Computed values

## InSnPBr in R3m
DFT (PBEsol) results
lattice parameter along the a axis: 3.960 Å
c-axis length: 22.68 Å